Simulation summary

HSE06 predicts that the Be-Mg pair (Be_B–Mg_B) in cubic BN in F-43m (charge -1, spin 1/2, about Cs symmetry, nucleus: B with 4 N at 1.53 to 1.57 Å, 2.75 Å from the atom with the most spin, mean of 2 alike) (remark: in a test radical the isotropic part was over 25% off the all-electron value) has a smallest-magnitude principal value of the ¹¹B hyperfine tensor of -3.84 MHz, a middle ¹¹B hyperfine tensor eigenvalue (ordered by magnitude) of -5.63 MHz, a boron-11 HFC principal value (largest in magnitude) of -6.87 MHz and a core contribution to A_iso(¹¹B) of 0.60 MHz. dielectric-dependent range-separated hybrid r2SCAN gives bromine atom replacing selenium in a free-standing InSe monolayer (remark: such values missed their lab check) a (+/−) defect level above the top of the valence band of 2.40 eV, a (+/−) defect level below the bottom of the conduction band of 0.78 eV and an absolute (+1/-1) transition level (vacuum level = 0) of -4.55 eV.